crystal; space group; case; functional; remark; result
Al2In3PSb4; No. 8; (010) surface plane, slab thickness = 4.4 Å; LDA; -; ionization potential 5.1 eV
BiZnCu; No. 216; (110) surface plane, slab thickness = 4.4 Å; HISS; doubtful; density of states within about 0.2 eV of the Fermi energy 0.162 states/eV per atom
tin(II) sulfide (SnS); No. 129; (001) surface plane, slab thickness = 5.7 Å; GGA-PBEsol; -; "nearest-neighbor distance averaged over all atoms 2.553 angstrom; distance between the top and bottom atomic planes of the slab 2.821 angstrom; shortest interatomic distance 2.553 angstrom"
Ni3PdSc4; No. 166; (10-10) surface plane, slab thickness = 3.9 Å; r²SCAN; -; "nearest-neighbor distance averaged over all atoms 2.477 angstrom; distance between the top and bottom atomic planes of the slab 3.042 angstrom; shortest interatomic distance 2.256 angstrom"
Cd3SnSe4; No. 121; -; SCAN; -; theoretical energy band gap 1.2 eV
antifluorite dimagnesium germanide; -; Cl-for-Ge substitution, 1 of 16 replaced; LDA; -; ΔE_sub 0.2 eV
Al7As2Sb5; No. 1; neutral antisite As on the Sb sublattice (site 2 of 5), simulation box of 42 atoms; HSEsol; -; "theoretical width of the largest electronic gap close to E_F 1.013 eV; theoretical HOMO-LUMO gap 1.013 eV"
Cs2ScCoBr6; P-3m1; (10-10) surface, 13.1 Å film; r²SCAN; -; max. atomic spin moment m_s 1.981 μ_B
Ni3Sb; No. 223; Bi-for-Sb substitution, 1 of 8 replaced; r2SCAN-L; -; density of states within about 0.4 eV of the Fermi energy 1.163 states/eV per atom
SnInCu3Pd4; No. 8; -; r²SCAN; -; "density ρ 10.49 g/cc; nearest-neighbor distance averaged over all atoms 2.647 angstrom; lattice parameter a 8.251 angstrom; unit-cell edge length b 4.068 angstrom; cell parameter along the c axis 8.211 angstrom; angle β between the conventional lattice vectors a and c 102.5 °"
Sc3NO3; No. 11; -; MACE-MPA-0 (machine-learned potential); -; lowest optical phonon frequency at Γ (imaginary shown as negative) 106.7 cm^-1
4Hc-TaSe2; P63mc; Sn substituting for Se (site 1 of 4), 1 in 24; BEEF-vdW; -; density of states within about 0.4 eV of the Fermi energy 0.610 states/eV per atom
Cu6Ir; No. 2; -; r2SCAN+rVV10; -; atomic volume 12 Å³/atom
AlPt2MgBa; No. 119; -; HSE06; -; density of states within about 0.2 eV of the Fermi energy 0.385 states/eV per atom
Ni2Zr2P3; No. 2; -; BEEF-vdW; -; density of states within about 0.4 eV of the Fermi energy 0.457 states/eV per atom
VMoPt14; P4/mmm; -; r²SCAN; -; "density of states within about 0.4 eV of the Fermi energy 0.972 states/eV per atom; spin polarisation near the Fermi level 13.27 %; max. atomic spin moment m_s 1.453 μ_B"
Pt4Co3Fe; No. 139; -; GGA-PBEsol; -; "lattice parameter a 5.332 angstrom; cell parameter along the c axis 7.367 angstrom"
CuAg9; No. 10; -; EAM (force field); -; compression modulus 109 GPa
Ni2Pt3Y; No. 191; neutral Ni vacancy defect, 36-atom cell, chemical potentials of the pure elements; N12; doubtful: it includes the strain energy of another functional's geometry; E_f 1.2 eV
Nb5Ta4Ti; No. 123; (101) surface plane, slab thickness = 9.6 Å; rev-vdW-DF2; doubtful; density of states within about 0.2 eV of the Fermi energy 1.233 states/eV per atom
Ga2Ti6As; No. 189; (10-10) surface plane, slab thickness = 12.1 Å; r²SCAN; -; surface energy per unit area 2.3 J/m^2
half-Heusler PtTiGe; -; Bi-for-Pt substitution, doped with 25% bismuth; mTASK; doubtful: the moment doesn't fit the electron count, so bands are partly filled on this k-mesh; "total spin magnetic moment of the cell 4.781 μ_B; max. atomic spin moment m_s 1.060 μ_B"
Zn4BeS5; No. 119; Cu-for-Zn substitution (site 2 of 2), 1 of 20 replaced; MACE-MPA-0 (machine-learned potential); -; ΔE_sub 1.3 eV
Sn3Ta2SSe9; No. 156; -; rev-vdW-DF2; -; density of states within about 0.4 eV of the Fermi energy 0.303 states/eV per atom
Mg4Al2Ta2SeN7; P1; far pair; r²SCAN; -; "lattice parameter a 8.071 angstrom; unit-cell edge length b 7.990 angstrom; cell parameter along the c axis 8.719 angstrom; closest separation of the Se atom pair 5.339 angstrom"
Ni8Fe3Mn; No. 22; -; r²SCAN; -; "density of states within about 0.4 eV of the Fermi energy 0.682 states/eV per atom; spin polarisation near the Fermi level -57.78 %; max. atomic spin moment m_s 3.459 μ_B"
Sn8IrCa2; No. 123; Y-for-Ca substitution, 1 of 8 replaced; r²SCAN; -; density of states within about 0.4 eV of the Fermi energy 0.356 states/eV per atom
Al3Cu2; No. 164; Co-for-Cu substitution, 1 of 12 replaced; vdW-DF-C09; -; density of states within about 0.4 eV of the Fermi energy 0.264 states/eV per atom
Ca3AsClBr2; P4/mmm; neutral As-on-Cl antisite, 28-atom cell, from the pure elements; MACE-MPA-0 (machine-learned potential); -; E_f 3.9 eV
V2Pt; Fmmm; (001) surface, 5.9 Å film; LDA; doubtful: it includes the strain energy of another functional's geometry; surface energy per unit area 3.6 J/m^2
K2HF; No. 166; (10-10) surface plane, slab thickness = 6.7 Å; r2SCAN+D4; -; ionization potential 2.9 eV
AlNiScO4; No. 74; neutral Ni vacancy defect, simulation box of 28 atoms; r²SCAN; not the ground state; "theoretical width of the largest electronic gap close to E_F 0.665 eV; theoretical HOMO-LUMO gap 0.000 eV"